Simulation summary

monoclinic K<sub>2</sub>HgCl<sub>4</sub> in C2/m, monoclinic
functional: SOGGA
remark: doubtful: it includes the strain energy of another functional's geometry
ΔH<sub>f</sub>: -1.38 eV/atom

monoclinic MgAuAl<sub>4</sub> in C2/m, monoclinic
functional: HSE06
ΔH<sub>f</sub>: -0.10 eV/atom

RbI2 in I4/mmm
functional: r²SCAN
ΔH<sub>f</sub>: -1.32 eV/atom

tetragonal W<sub>2</sub>GeP in P4mm, tetragonal
functional: r2SCAN+rVV10
ΔH<sub>f</sub>: -0.07 eV/atom

tetragonal Cs<sub>2</sub>CaCl<sub>4</sub> in I4/mmm, tetragonal
functional: r2SCAN+D3(BJ)
ΔH<sub>f</sub>: -2.59 eV/atom

orthorhombic NaAuO<sub>2</sub> in Cmcm, orthorhombic
functional: r²SCAN
ΔH<sub>f</sub>: -0.85 eV/atom

cubic Zr<sub>3</sub>Sb in Pm-3m, cubic
functional: LDA
ΔH<sub>f</sub>: -0.47 eV/atom

hexagonal ScNb<sub>2</sub>Zn<sub>6</sub> in P6/mmm, hexagonal
functional: PET-OMat-S (machine-learned potential)
ΔH<sub>f</sub>: -0.14 eV/atom

orthorhombic Ti<sub>3</sub>PtN in Pmmm, orthorhombic
functional: MS-PBEl
remark: doubtful: it includes the strain energy of another functional's geometry
ΔH<sub>f</sub>: -1.10 eV/atom

rhombohedral K<sub>4</sub>CdBi<sub>2</sub> in R-3m, rhombohedral
functional: GGA-PBEsol
ΔH<sub>f</sub>: -0.34 eV/atom

trigonal Ca<sub>2</sub>MgSe<sub>3</sub> in P-3m1, trigonal
functional: r²SCAN
ΔH<sub>f</sub>: -2.01 eV/atom

tetragonal Cu<sub>4</sub>Si in I4/m, tetragonal
functional: OFR2
ΔH<sub>f</sub>: -0.05 eV/atom